* monoclinic Zr2TaTe6 in C2/m: optB86b-vdW formation energy -0.69 eV atom⁻¹
* tetragonal ThNi2Sn2 (112) in P4/nmm: RPBE H adsorption energy (RPBE) -0.709 eV, RPBE adsorption energy of CO -1.79 eV, difference in adsorption energy (H minus CO) calculated with the RPBE functional 1.08 eV
* orthorhombic ThCu2As2 in Pnma: DFT (r2SCAN) density ρ 9.00 g/cc, E_hull (compound itself excluded from the hull) -11 meV per atom, E_coh 4.66 eV atom⁻¹, N(EF) 0.08 per eV per atom
* Pt2InSb in P-6m2, (11-20) surface, sites: 2: the study of adsorption in the RPA (on RPBE's orbitals and structures) RPA energy of atop CO relative to its most stable non-atop site 0.30 eV
* frohbergite (FeTe2): DFT (r2SCAN) formation energy -0.07 eV atom⁻¹; vs measured: formation enthalpy -17.3 kcal/mol (ε, 298 K)
* orthorhombic BaSr2RhO5 in Immm: TASK theoretical energy difference ΔEg between the smallest direct and fundamental band gaps in TASK 0.00 eV
* FeSi-type ZrSb (110): DFT (r2SCAN) surface energy per unit area 1.18 J/m²
* Ag2CdSnSe3S in Cm, interstitial H: the study of a defect (r²SCAN+rVV10, against HSE06's band edges) ΔEf of the defect at midgap under optimal growth conditions for its formation 1.04 eV